Simulation summary

formula & symmetry & case & method & H height above the topmost atom of the film [angstrom] & shortest H–Co adsorbate–substrate distance [angstrom] & shortest H–Si adsorbate–substrate distance [angstrom] \\
\hline
CoSi2 & Fm-3m & free-standing 1.84 nm thick (111) film, 18 atomic layers, both faces Si-terminated and cut 0.77 Å above the next Co layer, with 8.2 H atoms/nm² adsorbed in an ordered layer on the top face & r2SCAN & 0.95 & 1.58 & 1.72 \\